Relaxed structures from a DFT study of these cases:
- a Ga dangling bond (backed by two As and one O) with added SH near the interface of Al2O3 on Ga-terminated GaAs(001)
- a Ga dangling bond (backed by two As and one O) near the interface of Al2O3 on Ga-terminated GaAs(001)

They can include metastable forms and reference structures, such as a clean host or a free molecule. Learned potentials proposed many of the starting structures, and made any amorphous part.

A periodic cell (Al56As48Ga56H2O95S), relaxed in r2SCAN:
258
Lattice="11.3358 0 0 0 11.3358 0 -0.0466 0.1965 31.2178" pbc="T T T"
Ga 8.659 8.681 0.164
Ga 2.584 8.818 0.246
Ga 8.155 2.745 0.295
O 1.72 4.081 0.253
Ga 5.778 5.517 0.342
Ga 0.126 11.246 0.309
Ga 5.263 0.478 0.511
Ga 2.852 2.9 0.985
As 9.804 4.302 1.391
As 1.247 7.16 1.478
As 7.046 7.277 1.495
As 4.086 10.069 1.718
As 9.873 10.065 1.731
As 1.314 1.338 1.908
As 6.943 1.471 1.901
As 4.343 4.451 1.957
Ga 8.436 5.749 2.915
Ga 11.2 2.971 2.985
Ga 2.666 5.846 3.035
Ga 11.269 8.542 3.044
Ga 5.588 8.618 3.004
Ga 8.427 0.044 3.196
Ga 2.752 0.02 3.297
Ga 5.668 2.98 3.337
As 1.292 4.361 4.445
As 9.815 7.141 4.439
As 4.128 7.243 4.448
As 9.813 1.576 4.495
As 6.966 9.971 4.531
As 4.162 1.524 4.61
As 7.1 4.453 4.564
As 1.281 9.937 4.575
Ga 11.214 0.113 5.898
Ga 2.692 2.96 5.93
Ga 5.547 5.825 5.878
Ga 11.224 5.76 5.892
Ga 8.402 8.546 5.902
Ga 5.581 0.091 5.972
Ga 8.434 2.964 5.957
Ga 2.74 8.585 5.956
As 1.28 1.518 7.337
As 6.99 1.547 7.345
As 4.134 4.4 7.298
As 1.299 7.175 7.333
As 6.952 7.191 7.347
As 9.8 10.019 7.301
As 9.828 4.368 7.362
As 4.133 10.019 7.357
Ga 2.703 0.097 8.749
Ga 8.399 0.101 8.729
Ga 5.54 2.978 8.72
Ga 2.716 5.781 8.744
Ga 11.225 8.623 8.733
Ga 11.203 2.927 8.765
Ga 8.365 5.761 8.752
Ga 5.543 8.615 8.769
As 4.113 1.554 10.107
As 1.287 4.364 10.129
As 9.781 7.212 10.125
As 6.964 10.055 10.138
As 9.779 1.507 10.183
As 6.944 4.362 10.188
As 4.102 7.212 10.181
As 1.289 10.027 10.198
Ga 5.563 0.182 11.51
Ga 2.665 2.927 11.519
Ga 11.196 5.786 11.517
Ga 8.358 8.619 11.536
Ga 11.205 0.116 11.616
Ga 8.332 2.899 11.605
Ga 5.515 5.806 11.59
Ga 2.697 8.609 11.646
As 4.091 4.296 12.911
As 9.795 4.357 12.915
As 4.167 10.144 12.933
As 1.27 1.581 13.013
As 1.238 7.131 13.019
As 6.957 7.239 12.974
As 9.758 10.003 12.984
As 6.89 1.521 13.065
Ga 8.293 5.658 14.303
Ga 5.615 8.786 14.349
Ga 2.787 0.223 14.373
Ga 11.159 3.016 14.426
Ga 2.642 5.574 14.354
Ga 11.117 8.56 14.413
Ga 8.352 11.405 14.415
Ga 5.457 3.021 14.471
As 3.926 7.354 15.395
As 1.284 10.112 15.613
As 9.684 1.595 15.79
As 6.715 4.616 15.758
As 9.661 7.051 15.795
As 3.974 1.661 15.982
As 1.235 4.339 15.982
As 7.041 10.036 16.012
Ga 7.948 2.958 16.892
Ga 11.302 0.252 16.963
Ga 2.406 8.458 16.973
Ga 5.628 0.349 17.184
Ga 11.289 6.008 17.31
Ga 5.036 7.137 17.448
Ga 8.282 8.245 17.412
Ga 2.204 2.683 17.621
O 0.87 7.651 17.79
O 6.766 1.745 17.92
S 4.447 4.982 18.002
O 1.119 1.231 18.142
H 3.21 5.447 18.239
O 6.612 7.709 18.225
O 3.78 8.36 18.27
O 10.937 10.515 18.412
O 8.523 3.648 18.485
O 4.632 10.956 18.637
O 9.584 8.152 18.794
Al 0.048 8.857 18.84
O 11.076 5.079 18.919
O 2.498 3.584 19.238
O 1.829 9.895 19.37
Al 7.412 2.329 19.535
Al 3.552 9.562 19.623
Al 0.911 11.409 19.565
Al 9.852 3.767 19.683
Al 1.162 4.655 20.032
Al 6.36 7.698 20.018
Al 5.176 0.44 20.061
Al 4.395 3.684 20.066
O 9.035 2.146 20.235
O 6.332 3.702 20.187
O 6.87 0.617 20.323
O 0.128 3.074 20.32
O 1.943 6.404 20.319
O 7.82 6.831 20.411
O 4.363 1.953 20.569
O 5.4 6.336 20.591
Al 9.292 7.738 20.558
O 11.237 8.453 20.626
O 6.221 9.325 20.625
O 10.871 11.26 20.822
Al 7.203 5.192 20.867
O 1.796 0.937 20.961
O 9.02 4.696 20.982
Al 3.636 6.544 20.999
O 3.827 8.358 20.963
O 4.123 10.814 21.141
O 8.829 9.329 21.236
O 3.542 4.648 21.27
Al 7.435 10.501 21.325
Al 9.739 1.139 21.386
Al 0.649 6.935 21.483
Al 0.884 2.275 21.664
O 0.376 5.129 21.689
Al 10.482 9.792 21.68
Al 3.353 1.059 21.765
O 10.035 7 22.108
Al 4.958 9.303 22.128
O 8.584 0.265 22.291
Al 10.015 5.145 22.444
O 10.781 1.856 22.643
O 6.881 5.23 22.618
O 2.208 2.779 22.753
O 3.583 6.516 22.895
O 6.442 10.378 22.905
Al 3.112 4.463 22.995
O 6.021 7.902 22.995
O 1.102 7.624 23.052
O 6.722 2.094 23.308
Al 5.456 6.183 23.293
O 4.027 0.808 23.396
O 9.062 3.808 23.445
O 10.844 9.707 23.378
O 3.692 9.366 23.518
Al 7.268 3.784 23.572
O 4.737 4.347 23.632
Al 7.684 0.354 23.823
Al 2.703 7.846 23.794
Al 10.702 7.503 23.895
Al 7.052 8.933 24.049
Al 9.891 2.406 24.077
O 10.734 5.718 24.069
O 1.555 0.693 24.252
Al 5.351 1.587 24.268
Al 3.123 10.865 24.435
O 2.152 4.407 24.547
O 8.272 10.139 24.549
Al 0.448 10.677 24.529
Al 1.618 2.578 24.603
O 8.898 7.744 24.706
O 8.805 1.352 24.916
O 11.232 3.03 25.005
O 5.333 6.289 25.059
O 1.829 9.716 25.087
O 6.84 4.183 25.221
O 6.454 0.495 25.256
Al 5.041 4.444 25.41
O 4.679 2.625 25.497
Al 10.898 4.734 25.465
O 2.393 7.163 25.483
Al 9.532 9.349 25.481
O 11.108 8.149 25.597
O 6.107 8.957 25.623
O 10.632 10.768 25.843
O 4.031 11.378 25.911
Al 2.299 5.431 26.013
Al 5.878 7.322 26.337
Al 1.406 8.448 26.253
O 2.067 2.282 26.381
O 9.424 5.091 26.385
Al 5.671 10.519 26.401
Al 7.812 1.146 26.478
Al 8.991 7.085 26.509
Al 3.734 1.704 26.605
O 3.811 4.856 26.668
Al 7.626 4.555 26.759
O 0.692 5.185 26.754
O 7.365 6.495 26.825
O 7.949 2.772 27.1
O 8.912 8.904 27.09
O 4.648 7.226 27.597
Al 10.556 11.071 27.571
O 6.701 11.479 27.653
Al 0.888 2.291 27.768
O 2.121 8.99 27.796
O 9.098 0.672 27.851
O 6.091 4.519 27.853
O 4.844 9.833 27.869
O 0.724 0.544 28.025
O 10.697 3.149 28.017
O 9.967 6.904 28.008
Al 10.407 5.162 28.136
O 4.377 1.657 28.222
Al 4.552 5.531 28.283
Al 3.78 8.519 28.423
Al 9.045 2.641 28.482
O 11.03 9.689 28.533
O 8.666 4.508 28.814
Al 9.675 8.537 28.767
Al 4.853 11.301 28.804
Al 1.443 10.344 28.929
O 1.884 2.837 29.117
O 3.089 5.365 29.158
Al 6.986 4.872 29.337
O 3.042 11.285 29.313
Al 7.713 11.445 29.252
Al 3.156 1.716 29.535
O 0.129 5.353 29.591
O 8.432 9.824 29.718
Al 1.739 4.572 29.796
O 5.727 6.066 29.752
O 8.299 1.838 29.923
O 3.559 8.468 30.106
O 6.025 11.44 30.12
H 10.778 0.939 30.382
O 9.785 7.711 30.478
O 1.185 10.135 30.715
O 6.892 4.224 30.962
O 3.946 1.977 31.064
Ga 10.869 6.255 31.146

A periodic cell (Al56As48Ga56H2O95S), relaxed in HSE06:
258
Lattice="11.3358 0 0 0 11.3358 0 -0.0466 0.1965 31.2178" pbc="T T T"
Ga 8.672 8.698 0.156
Ga 2.577 8.834 0.23
Ga 8.167 2.753 0.266
O 1.715 4.072 0.252
Ga 5.805 5.517 0.326
Ga 0.14 11.265 0.307
Ga 5.269 0.484 0.487
Ga 2.866 2.908 0.972
As 9.817 4.308 1.382
As 1.259 7.167 1.468
As 7.07 7.284 1.485
As 4.104 10.072 1.704
As 9.895 10.073 1.73
As 1.339 1.343 1.915
As 6.959 1.479 1.88
As 4.366 4.46 1.944
Ga 8.467 5.763 2.906
Ga 11.228 2.99 2.975
Ga 2.695 5.865 3.022
Ga 5.617 8.629 2.991
Ga 11.299 8.555 3.04
Ga 8.455 0.065 3.185
Ga 2.791 0.029 3.294
Ga 5.7 2.995 3.324
As 1.33 4.375 4.436
As 9.851 7.152 4.433
As 4.167 7.253 4.443
As 9.85 1.591 4.488
As 7.002 9.985 4.519
As 4.203 1.537 4.602
As 7.138 4.466 4.555
As 1.321 9.946 4.573
Ga 11.263 0.134 5.89
Ga 2.739 2.98 5.92
Ga 5.598 5.842 5.873
Ga 11.274 5.781 5.885
Ga 8.451 8.568 5.893
Ga 5.632 0.111 5.964
Ga 8.481 2.985 5.952
Ga 2.793 8.604 5.955
As 1.337 1.537 7.333
As 7.044 1.565 7.34
As 4.194 4.409 7.292
As 1.355 7.191 7.332
As 7.011 7.213 7.343
As 9.855 10.037 7.295
As 9.884 4.389 7.357
As 4.193 10.042 7.356
Ga 8.465 0.129 8.722
Ga 5.601 2.993 8.724
Ga 2.791 5.802 8.734
Ga 8.436 5.791 8.748
Ga 11.291 8.65 8.73
Ga 2.769 0.125 8.751
Ga 11.268 2.954 8.76
Ga 5.617 8.648 8.766
As 4.19 1.565 10.129
As 1.373 4.378 10.12
As 9.858 7.236 10.131
As 7.046 10.084 10.145
As 9.849 1.532 10.178
As 7.016 4.386 10.179
As 4.179 7.241 10.166
As 1.362 10.051 10.195
Ga 5.642 0.187 11.54
Ga 2.743 2.947 11.534
Ga 11.309 5.822 11.502
Ga 8.458 8.664 11.548
Ga 11.286 0.151 11.609
Ga 8.405 2.928 11.597
Ga 5.607 5.848 11.571
Ga 2.783 8.635 11.637
As 4.145 4.39 12.893
As 9.914 4.373 12.879
As 1.357 1.588 13.025
As 1.335 7.175 13.018
As 7.019 7.303 12.972
As 9.873 10.041 13.001
As 4.251 10.13 12.959
As 6.973 1.559 13.079
Ga 8.515 5.819 14.195
Ga 2.874 0.215 14.388
Ga 5.446 3.039 14.41
Ga 11.277 3.06 14.427
Ga 2.752 5.687 14.393
Ga 11.284 8.631 14.439
Ga 5.659 8.784 14.438
Ga 8.439 11.416 14.425
As 7.034 4.513 15.563
As 4.138 7.263 15.619
As 1.529 10.021 15.718
As 9.845 1.579 15.767
As 9.815 7.123 15.782
As 4.034 1.72 15.935
As 1.331 4.383 15.991
As 7.128 10.071 16.017
Ga 0.124 0.198 16.944
Ga 8.168 2.913 16.94
Ga 5.862 6.184 16.895
Ga 5.744 0.463 17.122
Ga 2.682 8.383 17.241
Ga 0.054 6.042 17.341
Ga 8.361 8.257 17.37
Ga 2.244 2.704 17.654
O 6.916 1.802 17.876
O 0.96 7.669 17.854
S 4.53 4.667 17.958
O 6.72 7.471 17.978
O 1.185 1.22 18.168
H 3.524 5.515 18.194
O 10.957 10.516 18.389
O 8.557 3.733 18.499
O 4.669 11.211 18.453
O 3.872 8.433 18.606
O 9.6 8.14 18.786
O 11.091 5.085 18.915
Al 0.071 8.864 18.875
O 2.486 3.623 19.27
O 1.711 9.864 19.531
Al 7.389 2.332 19.556
Al 0.86 11.422 19.596
Al 9.841 3.818 19.722
Al 6.181 7.672 19.723
Al 3.354 9.42 19.937
Al 5.127 0.406 19.984
Al 4.391 3.644 20.12
Al 1.136 4.657 20.051
O 6.32 3.685 20.212
O 6.823 0.589 20.289
O 9.002 2.188 20.26
O 0.103 3.086 20.35
O 7.677 6.875 20.325
O 5.285 6.323 20.43
O 1.932 6.369 20.366
Al 9.185 7.718 20.532
O 4.343 1.918 20.598
O 11.183 8.423 20.645
O 6.117 9.24 20.566
Al 7.132 5.24 20.84
O 10.803 11.252 20.817
O 1.742 0.936 21.002
O 8.962 4.776 20.966
Al 3.607 6.48 21.052
O 4.052 10.766 21.058
O 8.765 9.326 21.178
O 3.56 4.607 21.333
O 3.679 8.283 21.259
Al 7.352 10.449 21.278
Al 9.672 1.127 21.388
Al 0.611 6.938 21.481
Al 3.329 1.001 21.739
Al 0.835 2.273 21.701
O 0.275 5.165 21.67
Al 10.407 9.77 21.659
O 9.923 7.038 22.129
Al 4.994 9.185 22.211
O 8.51 0.235 22.258
Al 9.936 5.189 22.443
O 10.715 1.837 22.648
O 6.791 5.219 22.588
O 2.129 2.809 22.793
O 6.414 10.298 22.873
O 3.56 6.428 22.975
O 1.07 7.617 23.048
Al 3.106 4.444 23.057
O 6.009 7.837 23.066
O 6.668 2.079 23.299
O 3.983 0.783 23.376
O 8.996 3.822 23.411
Al 5.42 6.136 23.381
O 10.785 9.684 23.363
Al 7.196 3.775 23.55
O 3.704 9.349 23.597
O 4.726 4.299 23.708
Al 7.635 0.335 23.797
Al 2.683 7.83 23.776
Al 10.657 7.534 23.863
Al 9.827 2.43 24.063
O 10.67 5.748 24.06
Al 7.098 8.853 24.092
O 1.509 0.688 24.248
Al 5.3 1.577 24.263
Al 3.08 10.851 24.442
Al 0.395 10.676 24.503
Al 1.56 2.577 24.608
O 2.107 4.404 24.582
O 8.24 10.149 24.553
O 8.801 7.772 24.708
O 8.753 1.354 24.888
O 11.176 3.048 24.986
O 5.32 6.25 25.132
O 1.766 9.713 25.064
O 6.409 0.472 25.229
O 6.839 4.176 25.218
Al 10.884 4.757 25.442
O 4.668 2.595 25.53
Al 5.042 4.41 25.488
O 2.346 7.165 25.479
Al 9.494 9.359 25.487
O 11.041 8.143 25.582
O 6.115 8.932 25.647
O 10.601 10.768 25.835
O 3.992 11.368 25.905
Al 2.272 5.438 26.024
Al 1.354 8.448 26.229
Al 7.777 1.14 26.448
O 2.024 2.264 26.379
O 9.414 5.107 26.37
Al 5.873 7.312 26.376
Al 5.646 10.504 26.378
Al 8.98 7.091 26.515
Al 3.689 1.682 26.604
O 3.765 4.842 26.694
Al 7.632 4.556 26.752
O 0.657 5.197 26.753
O 7.364 6.492 26.857
O 7.927 2.762 27.08
O 8.899 8.904 27.098
O 4.619 7.226 27.61
Al 10.528 11.064 27.564
O 6.676 11.475 27.627
O 9.069 0.664 27.832
Al 0.862 2.282 27.774
O 6.054 4.518 27.816
O 2.087 8.995 27.768
O 4.819 9.833 27.85
O 0.69 0.539 28.027
O 10.678 3.146 28.008
O 9.961 6.906 28.007
Al 10.407 5.163 28.109
O 4.35 1.652 28.213
Al 4.515 5.533 28.288
Al 3.744 8.531 28.4
Al 9.024 2.637 28.453
O 11.013 9.688 28.527
O 8.632 4.504 28.76
Al 9.668 8.536 28.765
Al 4.84 11.302 28.779
Al 1.423 10.343 28.916
O 1.866 2.826 29.116
O 3.064 5.362 29.174
Al 7.702 11.446 29.223
Al 6.96 4.865 29.297
O 3.024 11.281 29.292
Al 3.138 1.705 29.527
O 0.11 5.34 29.585
O 5.708 6.047 29.737
O 8.424 9.832 29.716
Al 1.719 4.561 29.796
O 8.299 1.841 29.902
O 3.526 8.482 30.079
O 6.016 11.446 30.092
H 10.785 0.981 30.396
O 9.789 7.721 30.473
O 1.18 10.151 30.705
O 6.913 4.237 30.932
O 3.938 1.971 31.049
Ga 10.868 6.261 31.133

A periodic cell (Al56As48Ga56H2O95S), relaxed in HSE06:
258
Lattice="11.3358 0 0 0 11.3358 0 -0.0466 0.1965 31.2178" pbc="T T T"
Ga 8.673 8.699 0.16
Ga 2.578 8.834 0.233
Ga 8.168 2.753 0.268
O 1.714 4.071 0.257
Ga 5.806 5.515 0.329
Ga 0.14 11.265 0.312
Ga 5.27 0.482 0.49
Ga 2.867 2.907 0.977
As 9.819 4.306 1.384
As 1.262 7.165 1.471
As 7.073 7.281 1.488
As 4.106 10.068 1.706
As 9.898 10.071 1.735
As 1.341 1.341 1.919
As 6.963 1.476 1.881
As 4.369 4.457 1.948
Ga 8.47 5.759 2.908
Ga 11.23 2.987 2.977
Ga 2.698 5.862 3.026
Ga 5.62 8.625 2.994
Ga 11.302 8.552 3.043
Ga 8.457 0.062 3.189
Ga 2.794 0.025 3.296
Ga 5.704 2.991 3.326
As 1.334 4.371 4.438
As 9.855 7.146 4.435
As 4.171 7.248 4.446
As 9.854 1.587 4.492
As 7.006 9.98 4.522
As 4.208 1.532 4.604
As 7.143 4.461 4.556
As 1.326 9.941 4.575
Ga 11.268 0.128 5.892
Ga 2.744 2.973 5.921
Ga 5.604 5.835 5.875
Ga 11.278 5.776 5.886
Ga 8.455 8.562 5.894
Ga 5.636 0.105 5.966
Ga 8.485 2.981 5.955
Ga 2.797 8.599 5.958
As 1.344 1.53 7.335
As 7.05 1.558 7.342
As 4.203 4.398 7.293
As 1.361 7.184 7.333
As 7.017 7.205 7.344
As 9.861 10.03 7.296
As 9.89 4.384 7.359
As 4.199 10.035 7.358
Ga 8.472 0.122 8.72
Ga 5.607 2.982 8.73
Ga 2.8 5.793 8.73
Ga 11.296 8.643 8.732
Ga 2.775 0.117 8.754
Ga 11.276 2.947 8.759
Ga 8.442 5.784 8.752
Ga 5.623 8.639 8.766
As 4.199 1.55 10.136
As 1.385 4.37 10.117
As 9.864 7.229 10.135
As 7.055 10.074 10.142
As 9.857 1.524 10.175
As 7.024 4.377 10.182
As 4.187 7.23 10.163
As 1.369 10.042 10.197
Ga 5.651 0.165 11.545
Ga 2.753 2.939 11.535
Ga -0.011 5.815 11.498
Ga 11.292 0.144 11.609
Ga 8.416 2.918 11.595
Ga 5.614 5.84 11.572
Ga 2.789 8.619 11.633
Ga 8.463 8.659 11.551
As 4.154 4.383 12.895
As 9.935 4.361 12.87
As 1.369 1.575 13.022
As 1.343 7.167 13.023
As 7.024 7.297 12.975
As 9.882 10.033 13.005
As 4.264 10.094 12.962
As 6.988 1.541 13.074
Ga 8.543 5.822 14.174
Ga 2.884 0.186 14.373
Ga 5.462 3.018 14.394
Ga 11.295 3.051 14.425
Ga 2.757 5.676 14.397
Ga 11.294 8.629 14.447
Ga 8.446 11.4 14.432
Ga 5.654 8.75 14.467
As 7.065 4.509 15.526
As 4.128 7.227 15.664
As 1.545 10.011 15.726
As 9.866 1.566 15.762
As 9.819 7.122 15.783
As 4.032 1.699 15.906
As 1.333 4.385 15.993
As 7.128 10.058 16.028
Ga 0.154 0.204 16.95
Ga 8.217 2.919 16.931
Ga 5.85 6.125 16.911
Ga 5.746 0.462 17.114
Ga 0.061 6.049 17.342
Ga 2.685 8.372 17.27
Ga 8.349 8.234 17.374
Ga 2.256 2.739 17.667
H 5.731 3.453 17.66
O 6.931 1.818 17.87
S 4.736 4.328 17.88
O 0.956 7.678 17.865
O 6.707 7.432 17.972
O 1.203 1.235 18.177
O 10.963 10.527 18.391
O 8.566 3.747 18.494
O 4.666 11.252 18.454
O 3.892 8.468 18.617
O 9.584 8.141 18.794
O 11.087 5.104 18.918
Al 0.063 8.871 18.884
O 2.487 3.696 19.261
O 1.71 9.871 19.543
Al 7.397 2.327 19.572
Al 0.862 11.431 19.603
Al 9.851 3.828 19.718
Al 6.144 7.667 19.708
Al 5.115 0.434 19.99
Al 1.137 4.688 20.05
Al 3.353 9.435 19.952
Al 4.381 3.669 20.124
O 6.816 0.597 20.288
O 9.016 2.19 20.251
O 0.11 3.104 20.345
O 6.346 3.673 20.26
O 7.644 6.878 20.338
O 5.229 6.302 20.352
O 1.914 6.398 20.377
Al 9.16 7.719 20.538
O 4.33 1.941 20.609
O 6.108 9.236 20.565
O 11.173 8.433 20.651
Al 7.154 5.227 20.846
O 10.801 11.254 20.821
O 1.736 0.95 21.007
O 8.973 4.785 20.965
Al 3.589 6.49 21.045
O 4.047 10.785 21.062
O 8.754 9.329 21.185
O 3.546 4.619 21.344
O 3.678 8.292 21.268
Al 7.341 10.45 21.275
Al 9.673 1.131 21.389
Al 0.597 6.951 21.49
Al 0.832 2.294 21.701
O 0.274 5.174 21.679
Al 10.397 9.773 21.663
Al 3.32 1.022 21.751
O 9.915 7.043 22.133
Al 4.992 9.189 22.217
O 8.502 0.243 22.255
Al 9.938 5.195 22.449
O 10.712 1.852 22.645
O 6.782 5.231 22.588
O 2.13 2.811 22.799
O 6.409 10.303 22.873
O 3.558 6.437 22.98
Al 3.101 4.453 23.065
O 1.061 7.627 23.057
O 6.005 7.84 23.068
O 6.663 2.084 23.303
O 3.979 0.79 23.385
O 8.988 3.83 23.409
Al 5.412 6.142 23.391
O 10.775 9.69 23.369
Al 7.186 3.783 23.549
O 3.701 9.356 23.603
O 4.721 4.307 23.716
Al 7.631 0.34 23.796
Al 2.678 7.838 23.78
Al 10.65 7.542 23.87
Al 9.821 2.439 24.062
O 10.666 5.756 24.066
Al 7.096 8.856 24.094
O 1.503 0.692 24.252
Al 5.297 1.583 24.269
Al 3.076 10.856 24.447
Al 0.39 10.68 24.507
Al 1.556 2.58 24.612
O 2.1 4.409 24.587
O 8.236 10.155 24.553
O 8.797 7.778 24.711
O 8.751 1.359 24.886
O 11.171 3.054 24.987
O 5.317 6.256 25.14
O 1.761 9.717 25.068
O 6.407 0.476 25.231
O 6.838 4.184 25.219
Al 10.884 4.762 25.446
O 4.669 2.601 25.538
Al 5.042 4.416 25.497
O 2.342 7.17 25.484
Al 9.489 9.366 25.49
O 11.036 8.147 25.589
O 6.115 8.936 25.65
O 10.597 10.773 25.839
O 3.99 11.373 25.91
Al 2.269 5.443 26.029
Al 1.35 8.453 26.234
Al 7.775 1.144 26.449
O 2.021 2.268 26.382
O 9.414 5.112 26.373
Al 5.873 7.318 26.383
Al 5.644 10.509 26.38
Al 8.98 7.096 26.519
Al 3.687 1.687 26.609
O 3.761 4.847 26.7
Al 7.632 4.561 26.753
O 0.655 5.202 26.759
O 7.364 6.497 26.862
O 7.926 2.765 27.08
O 8.897 8.909 27.103
O 4.619 7.229 27.615
Al 10.527 11.067 27.568
O 6.675 11.479 27.629
O 9.067 0.667 27.833
Al 0.861 2.284 27.779
O 6.053 4.521 27.815
O 2.085 8.998 27.772
O 4.819 9.836 27.852
O 0.689 0.542 28.031
O 10.677 3.149 28.011
O 9.96 6.91 28.012
Al 10.407 5.167 28.113
O 4.348 1.655 28.218
Al 4.513 5.537 28.293
Al 3.742 8.535 28.403
Al 9.023 2.64 28.454
O 11.012 9.691 28.53
O 8.631 4.506 28.762
Al 9.666 8.539 28.77
Al 4.839 11.305 28.781
Al 1.422 10.346 28.92
O 1.865 2.828 29.12
O 3.064 5.363 29.181
Al 7.701 11.448 29.225
Al 6.959 4.864 29.298
O 3.023 11.283 29.295
Al 3.137 1.707 29.532
O 0.11 5.341 29.589
O 5.708 6.046 29.74
O 8.423 9.835 29.72
Al 1.718 4.562 29.802
O 8.298 1.843 29.903
O 3.526 8.484 30.082
O 6.016 11.447 30.094
H 10.784 0.98 30.401
O 9.79 7.723 30.477
O 1.18 10.15 30.708
O 6.912 4.236 30.933
O 3.939 1.97 31.053
Ga 10.868 6.262 31.136
